Computed values

initially clean GaAs(110) surface with Cl added to a coverage of 5.9 × 10¹⁴ cm⁻², recoil ejection of GaCl from the surface, 4.296 eV recoil of GaCl as a whole along the outward surface normal, with 2 Ga-As and 1 Ga-Cl bonds to the surface and Ga 1.95 Å below the highest atom, 1.35 nm² cell, 0 K, single trajectory / r²SCAN molecular dynamics / peak restoring force F_max on GaCl 2.55 eV/Å / outward z-displacement of GaCl at the point of maximum force 0.910 Å / GaCl exit angle relative to the normal as it clears the surface 26 deg / lateral center-of-mass kinetic energy of GaCl upon detachment from the surface 0.10 eV / internal kinetic energy of GaCl at the moment of escape 0.20 eV / instantaneous kinetic energy of the substrate atoms as the GaCl breaks clear 0.45 eV